{"compound": "Sc3CoIn3Ge2", "space_group": "P-62m", "system": "(10-10) surface plane, film thickness 18.2 Å", "method": "DFT-PBEsol", "surface energy per unit area [J m-2]": 1.09}
{"compound": "K2PtSb2", "space_group": "Cmcm", "system": "(010) surface, 14.5 Å film", "method": "DFT (r2SCAN)", "surface energy per unit area [J m-2]": 0.20}
{"compound": "Zr5Zn", "space_group": "P4/mmm", "system": "(110) surface plane, film thickness 6.7 Å", "method": "DFT (r2SCAN)", "surface energy per unit area [J m-2]": 1.57}
{"compound": "GaO", "space_group": "Immm", "system": "(010) surface, 7.9 Å film", "method": "hybrid DFT (HSE06)", "surface energy per unit area [J m-2]": 0.49}
{"compound": "Co3AgCu2", "space_group": "P3m1", "system": "(11-20) surface plane, film thickness 5.1 Å", "method": "PET-OMat-S (machine-learned potential)", "surface energy per unit area [J m-2]": 1.59}
{"compound": "NbSiSb", "space_group": "P4/nmm", "system": "(101) surface plane, film thickness 13.3 Å", "method": "DFT-PBEsol", "surface energy per unit area [J m-2]": 1.82}
{"compound": "LaAu4", "space_group": "I4/mmm", "system": "(001) surface plane, film thickness 9.7 Å", "method": "PET-OMat-S (machine-learned potential)", "surface energy per unit area [J m-2]": 0.71}
{"compound": "MgZn2WN4", "space_group": "I-42m", "system": "(100) surface, 9.4 Å film", "method": "hybrid DFT (HSE06)", "surface energy per unit area [J m-2]": 2.25}
{"compound": "MgAgCl3", "space_group": "P-31m", "system": "(10-10) surface, 5.7 Å film", "method": "PET-OMat-S (machine-learned potential)", "surface energy per unit area [J m-2]": 0.21}
{"compound": "Rh2Si", "space_group": "Pnma", "system": "(100) surface plane, film thickness 10.7 Å", "method": "DFT-PBEsol", "surface energy per unit area [J m-2]": 2.57}
{"compound": "CaPtAs", "space_group": "P-6m2", "system": "(11-20) surface, 10.5 Å film", "method": "DFT (r2SCAN)", "surface energy per unit area [J m-2]": 1.07}
{"compound": "ordered AlP0.8Sb0.2", "space_group": "I-4", "system": "(100) surface plane, film thickness 4.4 Å", "method": "BLYP+D3", "remark": "doubtful: it includes the strain energy of another functional's geometry", "surface energy per unit area [J m-2]": 1.40}